CuH (P63mc) / r2SCAN meta-GGA / density: 6.81 g/cm^3 / E_hull (compound itself excluded from the hull): 116 meV atom⁻¹ / E_coh per atom: 3.00 eV per atom; vs observed: density 6.38 g/cm³ (wurtzite (B4))